First-principles data

| Crystal | Symmetry | Case | Method | Result |
|---|---|---|---|---|
| AuGaSe2 | P42/m | - | M06-SX | theoretical minimum direct energy gap 4.036 eV; median ħω of optical transitions 7.038 eV |
| C7H4BrNS | P21 | at 1.5 GPa | r²SCAN0 | theoretical minimum direct energy gap 4.107 eV |
| monoclinic S3 Se5 Zr4 | Pm | - | r²SCAN+rVV10 | mean atomic volume 25.0 Å³/atom |
| orthorhombic Ge2 N2 O1 | Imm2 | ε_biax = +2% in the (100) plane, all other strains zero | PBEsol+D3(BJ) | hole effective mass mh* harmonically averaged over directions 1.303 m0 |